Simulation summary

GFN1-xTB (tight binding) gives OTi₆ (space group P3̄1m) ((112̄0) plane strained biaxially by -2%) (remark: without LO-TO splitting) a highest optical phonon frequency at Γ of 326 cm-1. r2SCAN+D3(BJ) predicts that AgAsCa₄ (space group P2/m) (remark: without LO-TO splitting) has a highest optical phonon frequency at Γ of 200 cm-1. MACE-MPA-0 (machine-learned potential) gives CrMn₂Pd (space group Fm3̄m) (remark: without LO-TO splitting) a highest optical phonon frequency at Γ of 213 cm-1. DFT (PBEsol) gives LiSe₂Y (space group R3̄m) (remark: without LO-TO splitting) a highest optical phonon frequency at Γ of 272 cm-1. hybrid DFT (HSE06) gives InAl3Sb2As2 (space group Amm2) (remark: without LO-TO splitting) a highest optical phonon frequency at Γ of 347 cm-1. DFT (r2SCAN) gives As₆GaIn₃Sb₂ (space group P3m1) (using the In₃GaAl₂As₆ cell parameters) (remark: without LO-TO splitting) a highest optical phonon frequency at Γ of 283 cm-1. r2SCAN+rVV10 gives Cl₂O₂W (space group Pmc2₁) ((100) biaxial strain, ε∥ = -3%, ε⊥ = 0) (remark: without LO-TO splitting) a highest optical phonon frequency at Γ of 1063 cm-1. hybrid DFT (HSE06) predicts that LaP₂RhRu (space group I4̄m2) (remark: without LO-TO splitting) has a highest optical phonon frequency at Γ of 414 cm-1.